DFT results

r²SCAN+rVV10 run on Mo1 Te8 Ti1 W2 [P3m1], Nb_W center (site 1 of 2), 1 out of 6 finished: density of states within about 0.4 eV of the Fermi level = 0.324 states/eV per atom
PBEsol run on Ga3Al3N4As2 [P3m1], Pb substituting for Al (next to 3 N), 1 in 9 finished: density of states within about 0.4 eV of the Fermi level = 0.097 states/eV per atom
rVV10 run on Al8 Ce1 Pd2 [C2/m] finished: density of states within about 0.4 eV of the Fermi level = 0.721 states/eV per atom, spin polarisation near the Fermi level = 43.21 %, largest spin moment on one atom = 0.640 μB
PBEsol run on Au2 Pt1 Zn1 [P4/mmm], neutral V_Zn center, periodic cell with 32 atoms finished: density of states within about 0.4 eV of the Fermi level = 0.248 states/eV per atom
HISS run on L11 PdAg finished: density of states within about 0.4 eV of the Fermi level = 0.277 states/eV per atom
HSE06 run on Au1 Pd2 Pt9 [P4/mmm], neutral Pd_Pt center (site 1 of 4), periodic cell with 24 atoms finished: density of states within about 0.4 eV of the Fermi level = 1.051 states/eV per atom
OFR2 run on Ag25 Ge2 [Immm], near configuration (remark: doubtful) finished: density of states within about 0.4 eV of the Fermi level = 0.240 states/eV per atom
optB88-vdW run on Ba1 Ge1 Ni1 [Pnma] finished: density of states within about 0.4 eV of the Fermi level = 0.621 states/eV per atom
r²SCAN run on Pt1 Rh3 [Pm-3m], Au_Rh center, 1 out of 24 finished: density of states within about 0.4 eV of the Fermi level = 1.471 states/eV per atom
r²SCAN+rVV10 run on Ca2Cu4Zn3Al [P-4m2], Pb substituting for Al, 1 in 4 finished: density of states within about 0.4 eV of the Fermi level = 0.429 states/eV per atom
PBEsol run on MgSc2Ge2 [P4/mbm] finished: density of states within about 0.4 eV of the Fermi level = 0.387 states/eV per atom
r²SCAN run on Al1 Ca1 Zn1 [C2/m] finished: density of states within about 0.4 eV of the Fermi level = 0.430 states/eV per atom